Simulation summary

Within r²SCAN+rVV10, the band of the Ge-H stretch of GeH bonded to three Ge (2 modes per cell) beside the reacting site before the step BH3(g) → BH2* + H* (at two bonded surface atoms (bare Ge and bare Ge)) on (110)-oriented germanium with hydrogen surface termination outside the reaction site (cell covering 1.4 square nanometres) is found to have a mean length of the bonds involved in the stretch of 1.547 Å and an interatomic force constant along the bond axis, from the Cartesian Hessian of 14.5 eV/Å².